Simulation summary

formula & system & functional & remark & max. bond angle H-Sn-N [degrees] & angle N-Sn-N [degrees] \\
\hline
gaseous SnH2(NH2)2⁻ & doublet, anion of: diamidodihydridotin & ωB97X-D3(BJ) & the ion is at best metastable & 163 & 86 \\